Computed values

the aqueous cleavage of the Si-Si bond of SiH(OH)-SiH2 in the ring SiH(OH)(SiH2)5 (a cluster model of amorphous silicon) by water (3 additional explicit water molecules, pure water, direct pathway without an adduct) was studied in r²SCAN-D4/SMD//B3LYP-D4 (remark: this method missed its lab check), where its Gibbs energy barrier at 25 °C (largest rise from the reactants or any minimum reached first) equals 87.7 kJ/mol and its log10 of the Eyring rate per bond in s⁻¹ (25 °C, in pure water) equals -2.6.
Within LC-ωPBE-D3(BJ)/SMD//B3LYP-D4, the HO$_2$⁻-mediated cleavage of the Si-N bond of the silicon nitride cluster model Si(NHSiH$_3$)$_2$(NH$_2$)-NHSiH$_3$ in water, the O-O bond of HO$_2$⁻ staying intact (with 3 extra explicit water molecules and 1 M etchant, via an associative route) (remark: this method missed its lab check; ωB97M-V's Si-N barriers are far below those from measured etch rates) is found to have a Gibbs energy barrier at 25 °C (largest rise from the reactants or any minimum reached first) of 57.7 kJ/mol and a log10 of the Eyring rate per bond in s⁻¹ (25 °C, 1 mol/L of etchant) of 2.7.
Within PBE0-D3(BJ)/SMD//B3LYP-D4, the aqueous cleavage of the Si-N bond of Si(SiH3)3-NHSiH3 (a cluster model of silicon-rich nitride) by water (helped by H3PO4) (with 3 extra water molecules treated explicitly, 1 mol L⁻¹ etchant, direct pathway involving no adduct) (remark: this method missed its lab check; ωB97M-V's Si-N barriers are far below those from measured etch rates) is found to have a Gibbs energy barrier at 25 °C (largest rise from the reactants or any minimum reached first) of 44.8 kJ/mol and a log10 of the Eyring rate per bond in s⁻¹ (25 °C, 1 mol/L of etchant) of 5.0.
Within ωB97M-V/C-PCM//B3LYP-D4, the aqueous cleavage of the Ga-O bond of GaCl2(H2O)-OGa(OH)2(H2O) (a cluster model of Ga2O3) by F⁻ (3 further explicit waters, etchant at 1 mol/L, a path on which the metal first binds the new group) (remark: this method missed its lab check; the metal has fewer neighbors than in many solids, so may react far more easily than its film; the metal may hold too few waters; ωB97M-V's barriers on metals are below measured ones; forms with a further bridge, which can be much lower, were left out) is found to have a Gibbs energy barrier at 25 °C (largest rise from the reactants or any minimum reached first) of 22.9 kJ/mol and a log10 of the Eyring rate per bond in s⁻¹ (25 °C, 1 mol/L of etchant) of 8.8.